Within r²SCAN+rVV10, Rb3ScNb2O8 (P-3m1) is found to have a density of 4.23 g/cm³, an energy above competing phases of 22 meV/atom and a cohesive energy of 5.92 eV/atom. iron monoaluminide (P6/mmm, #191) was studied in r2SCAN meta-GGA, where its density equals 4.61 g/cm³, its cohesive energy equals 4.26 eV/atom and its states at Fermi level equals 0.20 per eV per atom. Measurements on FeAl (Pm-3m) find a density of 5.6 g/cm³. AuTaS$_4$ (I4/mcm, #140) was studied in rev-vdW-DF2, where its density equals 7.48 g/cm³, its energy above competing phases equals 227 meV/atom and its states at Fermi level equals 0.09 per eV per atom. YAcCl$_6$ (P-3, #147) was studied in r²SCAN+rVV10, where its density equals 4.24 g/cm³, its energy above competing phases equals 16 meV/atom and its cohesive energy equals 4.82 eV/atom. LaOS (Cmce) was studied in r2SCAN meta-GGA, where its density equals 5.29 g/cm³, its energy above competing phases equals -2 meV/atom and its cohesive energy equals 6.14 eV/atom. CsAlO2 (P2/m) was studied in r2SCAN meta-GGA, where its density equals 4.53 g/cm³. LaNiBi$_2$ (P2$_1$/m, #11) was studied in r2SCAN meta-GGA, where its density equals 9.68 g/cm³, its energy above competing phases equals 24 meV/atom, its cohesive energy equals 3.92 eV/atom and its states at Fermi level equals 0.65 per eV per atom. MnThO (P4/nmm) was studied in r²SCAN+rVV10, where its density equals 8.29 g/cm³, its cohesive energy equals 6.02 eV/atom and its states at Fermi level equals 0.413 per eV per atom.